Computed values

Q: What does revPBE give for ordered Mg2Sn0.5Ge0.5 in No. 123?
A: The volume is 24.7 Å3/atom.

Q: What does PBE+D3(BJ) give for the cadmium tin zinc oxide CdSn2ZnO4 in No. 129 (remark: doubtful)?
A: The electron band mass is 0.50 m0.

Q: What does WC give for the barium lanthanum niobium oxide Ba2LaNbO6 in No. 12?
A: The theoretical E_gap is 3.13 eV.

Task: estimate the DFT-PBE result for GeTaCSn in No. 25.
Answer: volumetric mass density 8.002 g cm⁻³, mean distance to the closest neighbouring atom 2.256 Å, unit-cell parameter a 3.307 Å, b-axis length 3.742 Å, c 6.444 Å and mean bond length between the Ta site and its 2 nearest neighbours 2.080 Å

Q: What does DFT-PBEsol give for the potassium tantalum niobium oxide K2TaNbO6 in No. 6 (remark: doubtful)?
A: The reciprocal of the direction-averaged inverse hole effective mass is 1.492 m0.

Q: What does PBE+D2 give for MnPd2Li intermetallic in No. 225 (on the lattice of MnPd2Sb)?
A: The DOS within ~0.2 eV of EF is 0.297 states/eV per atom, the spin polarization ratio near the Fermi energy is -10.86 % and the highest spin moment of any atom is 4.096 Bohr magnetons.

Q: What does DFT (LDA) give for the hafnium zirconium molybdenum carbide HfZrMo2C4 in No. 12?
A: The DOS within ~0.2 eV of EF is 0.329 states/eV per atom.

Q: What does DFT-PBEsol give for Zn4Te2SSe in No. 5 (C2 order)?
A: The volumetric mass density is 5.407 g cm⁻³, the mean distance to the closest neighbouring atom is 2.444 Å, the unit-cell parameter a is 11.58 Å, the b-axis length is 11.52 Å, the c is 9.137 Å and the β angle of the conventional unit cell is 108.5 degrees.

Task: estimate the DFT-r2SCAN result for WGePt in No. 38.
Answer: volume 15.7 Å3/atom

Q: What does PET-OMAD-S+D3(BJ) (machine-learned potential) give for MoSTe in No. 164?
A: The volume is 19.4 Å3/atom.

Experiment gives SrZrO3 (Pnma) a Poisson's ratio of 0.25. Experiment gives SrZrO3 (perovskite, Pnma) a Young's modulus of 169.5 GPa (ceramic, pressureless sintered, nanoindentation).
Task: estimate the MACE-MPA-0+D3(BJ) (machine-learned potential) result for cubic SrZrO3 in Pm-3m.
Answer: Hill-averaged shear modulus GH 90.65 GPa, Hill-averaged Young's modulus 229.2 GPa, elastic stiffness c11 331.7 GPa, elastic stiffness c12 76.92 GPa, elastic stiffness c44 71.99 GPa and Poisson's ratio (Hill) 0.264

Q: What does DFT-PBE give for KCdCO3F in P-6m2?
A: The electron band mass is 0.42 m0.